Computed values

| Formula | Symmetry | Case | Method | Remark | Highest optical phonon frequency at Γ [cm⁻¹] |
|---|---|---|---|---|---|
| B20 RuSi | - | +3% uniaxial deformation along [001], cell otherwise fixed | r²SCAN | without LO-TO splitting | 433 |
| Hg4BeSe5 | I-4, #82 | +2% biaxial strain parallel to (001), zero out-of-plane strain | r²SCAN | without LO-TO splitting | 402 |
| NbMo5 | Cmmm | - | HSE | without LO-TO splitting | 282 |
| Pt5Rh | Cmmm, #65 | +3% biaxial strain parallel to (010), zero out-of-plane strain | GGA-PBEsol | without LO-TO splitting | 172 |